Computed values

MgPt6Pd (Fm-3m, cubic), neutral H interstitial defect, 32-site supercell, all Δμ = 0 relative to the elemental phases | OFR2 (remark: doubtful: it includes the strain energy of another functional's geometry) | formation energy 0.40 eV
Y3PtIn5 (P31m) | SCAN+rVV10 | density of states within about 0.4 eV of the Fermi level 0.273 states/eV per atom
Co3Ga4 (R-3m) | DFT (PBEsol) | calculated band gap 0.00 eV
GaAlInN3 (Cc, monoclinic) | LAK | onset of strong absorption (10 per μm) 3.616 eV | reflectance at 589 nm 17.51 % | refractive index at 589 nm 2.439 | extinction coefficient at 589 nm 0.021 | refractive index at 193 nm 2.610 | extinction coefficient at 193 nm 1.054
CoPt3Ni2 (C2/m, monoclinic) | DFT (r2SCAN) | lattice constant a 13.72 Å | lattice constant b 2.694 Å | lattice constant c 4.531 Å | density 15.92 g/cm³ | mean distance to the nearest neighbour 2.595 Å | β of the conventional cell 108.5 °
V2MnBr6 (C2/m, monoclinic) | PBEsol+SOC (remark: not the ground state) | largest spin moment on one atom 4.421 μB | largest orbital moment on one atom, in size 0.010 μB
NbMo7 (R-3m, rhombohedral), Ta incorporated on the Nb sublattice, 1 out of 4 | DFT (PBEsol) | substitution energy -0.12 eV
V5Ru6Si (Cmmm, orthorhombic), neutral vanadium vacancy (next to 8 Ru), 36-site supercell, all Δμ = 0 relative to the elemental phases | DFT (r2SCAN) | formation energy 1.46 eV
Ti4CrCN4 (C2/m, monoclinic) | hybrid DFT (HSE06) (remark: not the ground state) | spin polarisation near the Fermi level -3.80 % | largest spin moment on one atom 2.518 μB
Zr3Ir2AuAl3 (P-62m, hexagonal), (10-10) surface, slab thickness = 6.3 Å | DFT (r2SCAN) | calculated band gap 0.00 eV
Sr5Au2Ag (Fmmm), In substituting for Au (site 2 of 2), 1 in 8 | HSE03 | density of states within about 0.4 eV of the Fermi level 0.628 states/eV per atom
Ta5Ru (C2/m) | MACE-MPA-0 (machine-learned potential) | formation energy -0.20 eV/atom
Sn5S6 (C2/m), (010) surface, 16.9 Å film | HISS | calculated band gap 0.95 eV
ZrCoGa2 (Cmcm, orthorhombic) | DFT (PBEsol) | lowest optical phonon at the zone centre (negative if imaginary) 110.6 cm⁻¹
Mg3Cd2HgTe6 (Cm) | hybrid DFT (HSE06) | calculated widest gap near the Fermi level 1.772 eV | calculated gap between filled and empty levels 1.772 eV
rock-salt InSe (Fm-3m) | optB88-vdW | volume 25.9 Å³/atom